Simulation summary

O₃/Ru(0001) precovered with cod at a density of 1.3 nm⁻², 1.59 nm² cell, cod: 1,5-cyclooctadiene
functional: rev-vdW-DF2
remark: includes a transfer of charge that depends on the cell, and is probably overstated; an adsorbed state may be short-lived; only a state on top of the layer, and a chemisorbed one may have been missed; it may split as it lands
longest intra-adsorbate O-O bond length: 1.34 angstrom